Calculated properties

[DFT (r2SCAN)] Cr3Si-type Nb3Rh, Nb-site Sb, 1/24 substitution: a-axis lattice constant = 5.153 Å, average bond length at the dopant site (14 nearest neighbors) = 3.020 Å, per-atom volume change ΔV/V_0 = 0.263 %
[HISS] Pt3PdNi2Si6 (Pmm2): volume = 13.2 A^3/atom
[rev-vdW-DF2] Ba2TiTaO6 (Fm-3m) (remark: doubtful): mean density of states in a window of roughly ±0.4 eV centred on E_F = 0.229 states/eV per atom
[hybrid DFT (HSE06)] NbIr (Pmma), (100) slab, 20.5 Å thin film (remark: doubtful: it includes the strain energy of another functional's geometry): surface energy = 2.24 J/m²
[r2SCAN+rVV10] CdCoC2O6 (R-3), neutral C antisite on the Cd site, 40 atoms per supercell: net spin magnetic moment per cell = 12 μ_B, maximum local spin moment = 2.644 μ_B
[MS-PBEl] Sb3AsS6 (P21/m), Bi substituting for S (site 3 of 6), 1 in 24: calculated ε(lowest unoccupied) − ε(highest occupied) = 0.000 eV
[SevenNet-0 (machine-learned potential)] Ni4AlGe (Pmc21), neutral Al-on-Ge antisite, 24-atom cell, from the pure elements: E_f = -0.63 eV
[DFT (r2SCAN)] MgNi3 (C2/m), Mg-site Cd (20-fold site), 1/9 substitution: mean density of states in a window of roughly ±0.4 eV centred on E_F = 0.938 states/eV per atom, spin polarization near the Fermi level = -49.60 %, net spin magnetic moment per cell = 12.13 μ_B, maximum local spin moment = 0.537 μ_B
[hybrid DFT (HSE06)] SrSnS2 (Pmn21), (110) surface, 11.7 Å film: calculated direct band gap = 0.933 eV
[r2SCAN+D3(BJ)+SOC] Fr3As (P63/mmc), (0001) slab, 17.0 Å thin film (remark: doubtful: it includes the strain energy of another functional's geometry): surface energy = 0.21 J/m²
[DFT (r2SCAN)] MgScSe2 (P-3m1), neutral Se interstitial, 36-atom cell: mean density of states in a window of roughly ±0.4 eV centred on E_F = 0.263 states/eV per atom
[DFT (r2SCAN)] Hf4Fe4Ir2Rh2AlIn3 (Fmm2): average bond length from In to its 8 closest atoms = 2.746 Å